Computed values

[r²SCAN] Co2IrPd7 (P4/mmm): volume = 14 Å³/atom
[r²SCAN] Hf3B4Bi (P-6m2): volume = 13 Å³/atom
[r²SCAN] LaZr35 (P-6m2): volume = 23 Å³/atom
[r²SCAN] Al4GeC4 (Pnnm): volume = 12 Å³/atom
[r²SCAN] SrCo2Ga5 (Immm): volume = 17 Å³/atom
[HSE] Ba5CuO13P3 (#176): volume = 16 Å³/atom
[r2SCAN+rVV10] calcium peroxide (CaO2) (#15): volume = 12 Å³/atom
[r2SCAN+D4] P15S2 (#7): volume = 21 Å³/atom
[r²SCAN] LuNi3Cu2 (R3m): volume = 13 Å³/atom
[r²SCAN] Hg3Pt6CaB2 (#191): volume = 17 Å³/atom
[r2SCAN+rVV10] CsGaSe2O8 (#147): volume = 16 Å³/atom
[r²SCAN] LiP3H2 (#178): volume = 18 Å³/atom
[r2SCAN+rVV10] ordered HfPtSn0.5Ge0.5 (#31): volume = 18 Å³/atom
[HSE] SnPb7Cs8O12 (#6): volume = 30 Å³/atom
[r²SCAN] calcium nitride (Ca3N2) (#12): volume = 17 Å³/atom
[GGA-PBEsol] Sc2ZrTi2N5 (R-3m): volume = 10 Å³/atom